At the r2SCAN meta-GGA level, CPTi3 in Cmcm shows a minimum Ti–C interatomic distance of 2.09 angstrom and a minimum Ti–P interatomic distance of 2.48 angstrom.

According to r²SCAN+U, Ba3Fe2O21Ta6 in C2/c has a number of 2p electrons per oxygen atom in filled states of 5.0 and a centre of gravity of the occupied O 2p states with respect to the top of the valence band of -2.46 eV.

At the r2SCAN meta-GGA level, Ta12NbO33 in C2 shows a N(E_F) of 0.16 per eV per atom.

At the r2SCAN meta-GGA level, AmCu2F8Na in I422 shows an enthalpy of formation of -2.8 eV per atom.

At the r2SCAN meta-GGA level, LiY2Os in Fm-3m shows a Re ε_r at 633 nm wavelength of 1.8 and an absorptive part ε_2 of the complex permittivity for 633 nm light of 18.

According to r²SCAN+rVV10, Ag2BaGeS2Se2 in C2 has a conduction-band density-of-states effective mass of 0.56 m0, an effective density of states in the conduction band at 300 K of 1.1e+19 cm⁻³, an energy difference between the first and second conduction bands of 1.51 eV, an effective mass (holes) of 0.44 m0, an effective hole mass for density of states calculations of 0.45 m0 and a N_v at 300 K of 7.6e+18 cm⁻³.

According to r2SCAN meta-GGA, SrNbNiAs2 in I-4m2 has a volume of 21 Å³ per atom.

According to r2SCAN meta-GGA, RhZn2 in Fddd has an abs. cross section per particle volume (small sphere in water, 400–700 nm) of 18 μm²/μm³ and an abs. cross section per particle volume (small sphere in water, 700–1350 nm) of 6.0 μm²/μm³.

At the r2SCAN meta-GGA level, Ga4Ge3Sr2Zn in P-4m2 shows an average Bader charge of Sr of 1.40 e, an average Bader charge of Zn of -0.27 e, an average Bader charge of Ga of -0.10 e and an average Bader charge of Ge of -0.71 e.

According to HSE06 hybrid DFT, (NH4)2PdCl6 in Fm-3m has a theoretical band gap of 2.1 eV.

According to r2SCAN meta-GGA, AgCaPt in Imma has an elastic shear modulus of 40.8 GPa, a modulus of elasticity of 108 GPa, a Poisson's coefficient ν of 0.32, a crystal density of 9.56 g/cm³, a hydrostatic bulk modulus of 102 GPa and a universal anisotropy index A^U of 0.50.

According to r2SCAN meta-GGA, Hg3Sr in P63/mmc has a CIE L* of 77, a CIE a* of 5, a CIELAB b* (+ yellow, − blue) of -7 and a chroma C* of 9.

According to r²SCAN+U, MgNiMoO(PO4)2 in Pnma has a net magnetic moment μ of 0.0 μB/atom.

At the r²SCAN+U level, Li3MnAsO6 in C2 shows a volume of 9 Å³ per atom.

According to HSE06 hybrid DFT, Sr7Ag2Al6F34 in C2/m has a theoretical band gap of 5.3 eV.

At the r2SCAN meta-GGA level, Al2BiLaO6 in Imm2 shows a conduction-band density-of-states effective mass of 0.63 m0, an effective density of states in the conduction band at 300 K of 1.3e+19 cm⁻³, an energy difference between the first and second conduction bands of 1.16 eV, an effective mass (holes) of 1.7 m0, an effective hole mass for density of states calculations of 4.5 m0 and a N_v at 300 K of 2.4e+20 cm⁻³.